Q: What does N12 give for La2Au3Sn6 (I4mm, #107) (remark: doubtful: it includes the strain energy of another functional's geometry)?
A: The enthalpy of formation is -0.55 eV atom⁻¹.

Task: estimate the DFT (PBEsol) result for ordered CaIn0.8Al0.2 (P4/mmm, #123) (in the Ca5Mg4Al lattice).
Answer: mean density of states in a window of roughly ±0.2 eV centred on EF 0.472 states/eV per atom, Hill shear modulus 18.64 GPa, E_VRH 45.57 GPa, elastic modulus C11 38.06 GPa, elastic modulus C12 22.72 GPa and elastic modulus C13 21.60 GPa

Q: What does optPBE-vdW give for cubic Sc3In?
A: The compression modulus is 62 GPa.

Task: estimate the r2SCAN+D3(BJ) result for ErSeBr (Pmmn, #59) (remark: not the ground state).
Answer: volume per atom 30.1 Å³/atom

Task: estimate the PET-MAD-S 1.6 (machine-learned potential) result for Co4AsP3Se4 (Cm, #8).
Answer: volume per atom 15.3 Å³/atom

Q: What does r2SCAN meta-GGA give for MoCu5 (Cmmm, #65)?
A: The mean density of states in a window of roughly ±0.2 eV centred on EF is 0.494 states/eV per atom.

Q: What does evGW0@PBEsol give for Zn2HfSe4 (I-42m)?
A: The calculated lowest direct bandgap is 3.008 eV.

Q: What does r2SCAN meta-GGA give for Sr4Zr3O10 (I4/mmm) (+2% uniaxial strain along [110])?
A: The volume per atom is 14.9 Å³/atom.

Q: What does mBEEF give for Ta2W5 (C2/m, #12)?
A: The volume per atom is 15.9 Å³/atom.

Task: estimate the HSE06 hybrid DFT result for Rb4TiVF10 (C2/m).
Answer: largest atomic spin magnetic moment 1.882 μB

Q: What does r2SCAN meta-GGA give for CuFeBi (P4/nmm)?
A: The magnetic moment per atom is 0.90 μB/atom.

Task: estimate the r2SCAN+rVV10 result for TiV3C3 (R3m, #160) (+3% biaxial strain parallel to (0001)).
Answer: mean density of states in a window of roughly ±0.2 eV centred on EF 0.661 states/eV per atom

Task: estimate the r2SCAN+D3(BJ) result for WMo2S4Se2 (P3m1, #156).
Answer: density 6.336 g/cm3, average nearest-neighbour interatomic distance 2.445 Å, cell parameter a 3.212 Å, lattice constant c 19.42 Å and average distance from the Mo site to its 6 nearest neighbors 2.411 Å

Q: What does r2SCAN meta-GGA give for La3NbO7 (Pnma, #62) (+1.2% biaxial strain parallel to (100))?
A: The total energy per atom referenced to zero strain is 2.722 meV/atom and the average of the two in-plane principal stresses (tension taken as positive) is 2.373 GPa.

Task: estimate the BEEF-vdW result for Zr2PbC (P63/mmc).
Answer: mean density of states in a window of roughly ±0.2 eV centred on EF 0.447 states/eV per atom

Task: estimate the MACE-MPA-0 (machine-learned potential) result for Y5Sc3Sb8 (R-3m, #166).
Answer: Hill shear modulus 37.38 GPa, E_VRH 93.06 GPa, elastic modulus C11 108.1 GPa, elastic modulus C12 31.50 GPa, elastic modulus C13 42.96 GPa and elastic modulus C33 95.79 GPa